compound & case & functional & remark & result \\
\hline
a-InGaZnO4 obtained at a quenching rate of 270 K ps⁻¹ & Ga atom (bonded to 5 O; 3.06 Å from the defect) at an O vacancy holding two H (charge 0; as two H on metals; the missing O was bonded to 2 In, 1 Ga and 1 Zn; nearest metals Ga at 1.8 Å, In at 2.2 Å, In at 2.3 Å, Zn at 2.3 Å and In at 3.6 Å) & r2SCAN & not checked against measurements; a learned potential made the glass; with the core hole its sign may differ & Ga 1s binding energy shift in the initial-state approximation, relative to the Ga mean in the pristine film -0.36 eV; Ga 1s binding energy shift without final-state effects, relative to the same atom in the absence of the defect -0.08 eV \\
the gas-phase dissociative electron attachment e⁻ + SiF3(dmae) → SiF3 + dmae⁻ & dmae: 2-dimethylaminoethoxo & B2GP-PLYP-D3(BJ)//ωB97X-D3(BJ) & not checked against measurements & E_th (thermochemical, 0 K) 3.81 eV \\